| crystal | system | functional | remark | result |
|---|---|---|---|---|
| La,Ta-codoped polar orthorhombic ZrO₂ (Pca2₁) with 3.12% La and 3.12% Ta on the cation sites | zero stress, single Zr₃₀LaTaO₆₄ SQS, single domain, axis 1 ∥ long axis, axis 3 ∥ P (fluorite reference) | HSE06 | not checked against measurements | C11 323 GPa; C22 394 GPa; C33 383 GPa; C23 130 GPa; C13 93 GPa; C12 126 GPa |
| polar orthorhombic (Pca21) ZrO2 with Mg on 3.12% of the cation sites and compensating vacancies on 1.56% of the O sites | (111) film at +2% biaxial strain, one quasi-random Zr31MgO63 cell, single domain, axis 1 the long one and 3 along the polarization as counted from fluorite | r²SCAN+rVV10 | not checked against measurements | C11 272 GPa; C22 360 GPa; C33 367 GPa; C23 112 GPa; C13 74 GPa; C12 97 GPa |
| w-GaN:B with B at 4.17% of cation sites | (0001) film, equibiaxial strain +2%, one SQS realization (Ga₄₆B₂N₄₈), single polarization domain | r2SCAN | not checked against measurements | C11 332 GPa; C12 103 GPa; C13 89 GPa; C33 370 GPa; C44 103 GPa |
| ZrO₂ (polar orthorhombic, Pca2_1) co-doped with Al on 6.25% and Ce on 3.12% of cation sites, with charge-compensating vacancies on 1.56% of the O sublattice | zero stress, single Zr₂₉Al₂CeO₆₃ SQS, single domain, axis 1 ∥ long axis, axis 3 ∥ P (fluorite reference) | HSE06 | not checked against measurements | C11 306 GPa; C22 389 GPa; C33 384 GPa; C23 132 GPa; C13 96 GPa; C12 124 GPa |
| wurtzite AlN with Zn on 12.5% of the cation sites and W on 4.17% of the cation sites | stress-free, one quasi-random Al40Zn6W2N48 cell, single domain | LDA | not checked against measurements | C11 356 GPa; C12 141 GPa; C13 115 GPa; C33 312 GPa; C44 98 GPa |
| aluminum-substituted HfO₂ in the ferroelectric o-phase (Pca21) with a cation doping level of 6.25%, a compensating vacancy concentration of 1.56% of O sites and sequential dopant filling of adjacent (001) cation layers | fully relaxed (zero stress), Hf₃₀Al₂O₆₃ supercell, single ferroelectric domain, Voigt axes 1 ∥ long lattice vector and 3 ∥ P counted from fluorite | PBEsol | not checked against measurements | C11 343 GPa; C22 382 GPa; C33 386 GPa; C23 127 GPa; C13 103 GPa; C12 132 GPa |
| polar orthorhombic HfO₂ (space group 29) with a cation-site Ce fraction of 6.25% | ε_biax = -3%, (111) film, one Hf₃₀Ce₂O₆₄ SQS, monodomain, axes: 1 long, 3 along P (P = 0 in fluorite) | r²SCAN+rVV10 | not checked against measurements | C11 456 GPa; C22 430 GPa; C33 404 GPa; C23 152 GPa; C13 154 GPa; C12 196 GPa |
| charge-compensated wurtzite AlN with 2.08% of the cation sites and 2.08% of the N sites vacant | Al₄₇N₄₇ supercell, zero stress, monodomain | r²SCAN+rVV10 | - | C11 371 GPa; C12 134 GPa; C13 102 GPa; C33 341 GPa; C44 112 GPa |
| w-AlN:Sc with Sc at 33.3% of cation sites | (0001) film, equibiaxial strain +1%, one SQS realization (Al₃₂Sc₁₆N₄₈), single polarization domain | LDA | not checked against measurements | C11 305 GPa; C12 156 GPa; C13 141 GPa; C33 161 GPa; C44 111 GPa |
| Ca/Ge co-substituted wurtzite GaN with cation-site fractions of 8.33% Ca and 8.33% Ge | fully relaxed, single Ga₄₀Ca₄Ge₄N₄₈ SQS, single domain | LDA | not checked against measurements | C11 318 GPa; C12 129 GPa; C13 106 GPa; C33 339 GPa; C44 82 GPa |
| Be/Hf co-substituted wurtzite AlN with cation-site fractions of 12.5% Be and 12.5% Hf | fully relaxed, single Al₃₆Be₆Hf₆N₄₈ SQS, single domain | HSE06 | not checked against measurements | C11 346 GPa; C12 146 GPa; C13 128 GPa; C33 280 GPa; C44 113 GPa |
| wurtzite GaN with La on 16.7% of the cation sites | (0001) film at -3% biaxial strain, one quasi-random Ga40La8N48 cell, single domain | PBEsol | not checked against measurements | C11 271 GPa; C12 152 GPa; C13 114 GPa; C33 304 GPa; C44 54 GPa |
| polar o-HfO₂ with 3.12% of the cations replaced by Mg and 1.56% of the O sites left vacant as compensation | ε_biax = -2%, (111) film, one Hf₃₁MgO₆₃ SQS, monodomain, axes: 1 long, 3 along P (P = 0 in fluorite) | PBEsol | not checked against measurements | C11 419 GPa; C22 401 GPa; C33 390 GPa; C23 139 GPa; C13 137 GPa; C12 173 GPa |
| ZrO₂ (polar orthorhombic, Pca2_1) co-doped with La on 3.12% and Gd on 3.12% of cation sites, with charge-compensating vacancies on 1.56% of the O sublattice | zero stress, single Zr₃₀LaGdO₆₃ SQS, single domain, axis 1 ∥ long axis, axis 3 ∥ P (fluorite reference) | PBEsol | not checked against measurements | C11 344 GPa; C22 346 GPa; C33 343 GPa; C23 116 GPa; C13 109 GPa; C12 137 GPa |
| Zn/Si co-substituted wurtzite AlN with cation-site fractions of 16.7% Zn and 16.7% Si | (0001) film, equibiaxial strain -2%, one SQS realization (Al₃₂Zn₈Si₈N₄₈), single polarization domain | r²SCAN+rVV10 | not checked against measurements | C11 424 GPa; C12 168 GPa; C13 112 GPa; C33 441 GPa; C44 104 GPa |
| polar orthorhombic (Pca21) ZrO2 | (001) film at -3% biaxial strain, single domain, axis 1 the long one and 3 along the polarization as counted from fluorite | r²SCAN+rVV10 | not checked against measurements | C11 476 GPa; C22 388 GPa; C33 418 GPa; C23 160 GPa; C13 148 GPa; C12 222 GPa |
| 12.5% Ce-substituted polar orthorhombic HfO₂ (Pca21) with layer-by-layer dopant filling of adjacent cation planes normal to b | fully relaxed (zero stress), Hf₂₈Ce₄O₆₄ supercell, single ferroelectric domain, Voigt axes 1 ∥ long lattice vector and 3 ∥ P counted from fluorite | r2SCAN | not checked against measurements | C11 351 GPa; C22 398 GPa; C33 390 GPa; C23 136 GPa; C13 112 GPa; C12 140 GPa |
| Al,F-codoped polar orthorhombic HfO₂ (Pca2₁) with Al on 12.5% of cation sites and F on 6.25% of anion sites | zero stress, single Hf₂₈Al₄O₆₀F₄ SQS, single domain, axis 1 ∥ long axis, axis 3 ∥ P (fluorite reference) | r2SCAN | not checked against measurements; a more distorted form of the stress-free polar phase is lower | C11 239 GPa; C22 364 GPa; C33 372 GPa; C23 121 GPa; C13 47 GPa; C12 92 GPa |
| polar o-phase (Pca21) Hf₀.₂₅Zr₀.₇₅O₂ containing uncompensated O vacancies at a site concentration of 3.12% | zero stress, single Zr₂₄Hf₈O₆₂ SQS, single domain, axis 1 ∥ long axis, axis 3 ∥ P (fluorite reference) | r2SCAN | not checked against measurements | C11 359 GPa; C22 378 GPa; C33 353 GPa; C23 120 GPa; C13 104 GPa; C12 141 GPa |
| wurtzite AlN with Gd on 25% of the cation sites | stress-free, one quasi-random Al36Gd12N48 cell, single domain | PBEsol | not checked against measurements | C11 263 GPa; C12 126 GPa; C13 114 GPa; C33 250 GPa; C44 75 GPa |
| polar o-ZrO₂ with 6.25% of the cations replaced by Sc and 1.56% of the O sites left vacant as compensation | ε_biax = -2%, (111) film, one Zr₃₀Sc₂O₆₃ SQS, monodomain, axes: 1 long, 3 along P (P = 0 in fluorite) | r²SCAN+rVV10 | not checked against measurements | C11 406 GPa; C22 391 GPa; C33 381 GPa; C23 135 GPa; C13 135 GPa; C12 176 GPa |
| w-Al₀.₇₅Sc₀.₂₅N:Y with Y at 16.7% of cation sites | (0001) film, equibiaxial strain +3%, one SQS realization (Al₂₈Sc₁₂Y₈N₄₈), single polarization domain | LDA | not checked against measurements | C11 249 GPa; C12 141 GPa; C13 132 GPa; C33 127 GPa; C44 114 GPa |
| wurtzite AlN with Sr on 12.5% of the cation sites and Ge on 12.5% of the cation sites | stress-free, one quasi-random Al36Sr6Ge6N48 cell, single domain | r2SCAN | not checked against measurements | C11 300 GPa; C12 125 GPa; C13 97 GPa; C33 307 GPa; C44 88 GPa |
| wurtzite Al0.67Sc0.33N with In on 16.7% of the cation sites | stress-free, one quasi-random Al24Sc16In8N48 cell, single domain | HSE06 | not checked against measurements | C11 288 GPa; C12 141 GPa; C13 126 GPa; C33 209 GPa; C44 90 GPa |
| w-GaN:Sc with Sc at 8.33% of cation sites | fully relaxed, single Ga₄₄Sc₄N₄₈ SQS, single domain | r2SCAN | not checked against measurements | C11 336 GPa; C12 134 GPa; C13 105 GPa; C33 350 GPa; C44 91 GPa |
| polar o-HfO₂ with 6.25% of the cations replaced by Mn and 3.12% of the O sites left vacant as compensation | zero stress, single Hf₃₀Mn₂O₆₂ SQS, single domain, axis 1 ∥ long axis, axis 3 ∥ P (fluorite reference) | r2SCAN | not checked against measurements | C11 352 GPa; C22 379 GPa; C33 388 GPa; C23 127 GPa; C13 107 GPa; C12 134 GPa |
| anion-substituted WZ Al₀.₆₇Sc₀.₃₃N ([P] = 4.17% of anions) | fully relaxed, single Al₃₂Sc₁₆P₂N₄₆ SQS, single domain | PBEsol | not checked against measurements | C11 284 GPa; C12 145 GPa; C13 119 GPa; C33 211 GPa; C44 88 GPa |
| wurtzite-type GaN substituted with beryllium on 12.5% of the cation sites and compensating nitrogen vacancies on 4.17% of the nitrogen sites | fully relaxed, single Ga₄₂Be₆N₄₆ SQS, single domain | HSE06 | not checked against measurements | C11 336 GPa; C12 124 GPa; C13 92 GPa; C33 368 GPa; C44 91 GPa |
| polar o-Hf₀.₅Zr₀.₅O₂ with 3.12% of the cations replaced by Ca and 1.56% of the O sites left vacant as compensation | ε_biax = +3%, (111) film, one Zr₁₆Hf₁₅CaO₆₃ SQS, monodomain, axes: 1 long, 3 along P (P = 0 in fluorite) | r2SCAN | not checked against measurements | C11 177 GPa; C22 349 GPa; C33 355 GPa; C23 98 GPa; C13 33 GPa; C12 56 GPa |
| polar orthorhombic (Pca21) HfO2 with uncompensated vacancies on 1.56% of the O sites | (001) film at +2% biaxial strain, Hf32O63 cell, single domain, axis 1 the long one and 3 along the polarization as counted from fluorite | r2SCAN | not checked against measurements | C11 245 GPa; C22 379 GPa; C33 358 GPa; C23 108 GPa; C13 63 GPa; C12 74 GPa |
| Ca,Mo-codoped polar orthorhombic HfO₂ (Pca2₁) with 6.25% Ca and 6.25% Mo on the cation sites | zero stress, single Hf₂₈Ca₂Mo₂O₆₄ SQS, single domain, axis 1 ∥ long axis, axis 3 ∥ P (fluorite reference) | PBEsol | not checked against measurements | C11 334 GPa; C22 364 GPa; C33 360 GPa; C23 120 GPa; C13 102 GPa; C12 128 GPa |
| charge-compensated wurtzite GaN with 4.17% of the cation sites and 4.17% of the N sites vacant | Ga₄₆N₄₆ supercell, zero stress, monodomain | r2SCAN | - | C11 310 GPa; C12 114 GPa; C13 81 GPa; C33 327 GPa; C44 78 GPa |